Crystal	measured	Method	Remark	Result
orthorhombic ScGe2(010) contact to hexagonal GaN(11-20)	-	r2SCAN+rVV10 with HSE06 band edges	this method failed a lab check: a barrier's change between two metals on one substrate	Ec − EF at the interface 0.521 eV; EF − Ev at the interface 2.68 eV
amorphous Ti0.6P0.4O2.2 on GaN	-	r2SCAN with hybrid band edges	a learned potential made the glass; this method failed a lab check: barrier for electrons	barrier height for electrons going from GaN to Ti0.6P0.4O2.2 1.39 eV
Pt on AlSb(001)	Pt on AlSb: Schottky barrier for holes = 0.58 eV (p-type)	r2SCAN with HSE06 band edges	this method failed a lab check: a barrier's change between two contacts on one III–V crystal; this method failed a lab check: a barrier's change between two nitrides or other such compounds on Si or Ge	Ec − EF at the interface 1.26 eV; EF − Ev at the interface 0.312 eV
bcc W(110) contact to tetragonal ZnF2(110)	-	r2SCAN+rVV10 with HSE06 band edges	this method failed a lab check: a barrier's change between two metals on one substrate	Ec − EF at the interface 1.66 eV; EF − Ev at the interface 4.49 eV